Simulation summary

1. tetragonal CsRbGeCl$_{4}$ (space group I4mm): r2SCAN V/N 33.0 Å3/atom
2. rhombohedral YHBrI (space group R3m): r²SCAN+D3(BJ) V/N 24.4 Å3/atom